La3LuBiSb3 [Amm2, orthorhombic] (under biaxial strain of -0.75% in the (001) plane) was studied in r2SCAN, where its theoretical E_gap equals 0.0 eV.
Within r2SCAN, ZrPt2Si2 [I4/mmm, tetragonal] is found to have a lowest optical phonon frequency at Γ (imaginary shown as negative) of -59.36 cm⁻¹.
TiS2 [C2/m, monoclinic] was studied in HSE06, where its average S-site bond length (first coordination sphere) equals 2.381 Å.
CrNi2Sn [Pm-3m] was studied in MACE-MPA-0 (machine-learned potential) (remark: not the ground state), where its ΔH_f equals 0.0 eV/atom.
Within LDA, Hf7AlC2N2 [Pmm2, orthorhombic] (under biaxial strain of +3% in the (001) plane) is found to have a N(E) within ~0.4 eV of E_F of 0.515 states/eV per atom.
Within LAK, BiSeI [P2_1/m, monoclinic] (under biaxial strain of -1% in the (100) plane) is found to have an electron effective mass of 0.27 m0.
Mg2Cu4SiGeS6Se2 [Cm, monoclinic] (at 15 GPa) was studied in DSH, where its theoretical minimum direct band gap equals 2.412 eV.
SnClI [Pnma, orthorhombic] was studied in r2SCAN+rVV10, where its ΔH_f equals -1.0 eV/atom.
Mg3WN4 [I-42m] was studied in r2SCAN, where its theoretical E_gap equals 3.4 eV.
Within r2SCAN+rVV10, Ti2Co2SiGe [Pm, monoclinic] (Pm site ordering, fraction of unlike pairs = 42%) is found to have a N(E) within ~0.4 eV of E_F of 0.707 states/eV per atom.
Within HSE06, InAl4As4Sb [R3m, rhombohedral] (under biaxial strain of +0.5% in the (0001) plane) is found to have a theoretical E_gap of 1.3 eV.
ZnIrCl6 [R-3, rhombohedral] was studied in SevenNet-l3i5 (machine-learned potential), where its volume equals 21 A^3/atom.